When SiMe3F adsorbed on α-quartz SiO2(0001) with 9.7 geminal silanols per nm² (non-dissociative adsorption, θ = 0.70 nm⁻²) is calculated with rev-vdW-DF2//r2SCAN+rVV10 (remark: the same calculation in r2SCAN+rVV10 missed its lab check), the ΔE$_{ads}$ (negative means binding) is -0.39 eV.